Simulation summary

Q: What does HSE give for the Ga_Si–Ga_Si pair in α-quartz SiO2?
A: The net spin moment (charge 0) is 0 μB, the net spin moment (charge -1) is 1 μB and the net spin moment (charge -2) is 0 μB.

Task: estimate the r2SCAN+rVV10 with HSE06 band edges result for the V_S defect in TiSrBaS4 (P21/m) (site 2e at 0.92 0.25 0.64) (remark: further charges may be stable).
Answer: emission width at 300 K (hole capture at charge +1) 0.40 eV

Task: estimate the HSE result for the Y_Ca–H_i pair in α-CaF2 (remark: the host may rearrange around Y_Ca–H_i(-1)).
Answer: net spin moment (charge -1) 1 μB

Q: What does r²SCAN give for the (201) surface of cubic Sc2O3 (Ia-3) (terminated by O over Sc, ScO2, 2 O and O, from the bulk band edges)?
A: The ionization potential is 6.67 eV.

Q: What does HSE give for the (11-2) surface of Ca5Si2N6 (C2/m) (terminated by Ca over Ca2N2, from the bulk band edges)?
A: The ionization potential is 3.22 eV.

Q: What does r²SCAN give for a chemically disordered alloy of Ta1.5Ru0.5O5 (C2/c)?
A: The mixing energy is 29.0 meV/atom, the interaction parameter is 0.540 eV per shared site, the net spin moment is 0.00 μB/atom, the density is 8.16 g/cm³ and the volume above Vegard's law is 0.6 %.

Q: What does r2SCAN+rVV10 with HSE06 band edges give for the V_S defect in YRbS2 (R-3m) (in the growth that favours it most) (remark: further charges may be stable)?
A: The formation energy with Fermi level in mid gap is -0.12 eV.

Q: What does r²SCAN give for the (10-11) surface of Co3Ta (R-3m) (terminated by 2 Co over 2 Co and Co)?
A: The work function is 4.62 eV.

Q: What does r²SCAN give for the (111) surface of Heusler InAg2La (terminated by a half-occupied layer of Ag over La)?
A: The work function is 2.91 eV.

Task: estimate the r²SCAN result for the (130) surface of FeBaN2 (Cmce) (terminated by Ba over N, Fe, N and Ba, from the bulk band edges) (remark: The ionisation energy lies outside the usual range, so it may be wrong).
Answer: ionization potential 1.63 eV

Q: What does HSE give for the In_Zn defect in α-ZnP2O6 (C2/c) (remark: further charges may be stable)?
A: The transition level above valence band (+1/-1) is 5.85 eV and the transition level below conduction band (+1/-1) is 1.23 eV.

Task: estimate the r²SCAN result for Eu3NbO6 (P21/c).
Answer: formation energy -3.25 eV/atom

Q: What does HSE give for the Mn_Zr defect in ordered Zr0.75Ti0.25O2 (I-42m) (site 4d at 0 0.5 0.25)?
A: The transition level above valence band (-1/-2) is 2.51 eV and the transition level below conduction band (-1/-2) is 2.62 eV.

Task: estimate the r2SCAN+rVV10 result for the (010) surface of PrTe2Se (Cmcm) (terminated by 2 Te over Pr).
Answer: work function 4.91 eV

Q: What does r2SCAN+rVV10 with HSE06 band edges give for the V_Ge defect in HgCu2GeTe2Se2 (C2) (in the growth that favours it most) (remark: further charges may be stable)?
A: The formation energy with Fermi level in mid gap is 1.99 eV.

Q: What does r²SCAN give for a self-localized electron in ordered Ga0.75Al0.25N (Pm) (remark: no self-trapped carrier was found)?
A: The trapping energy is 0.00 eV.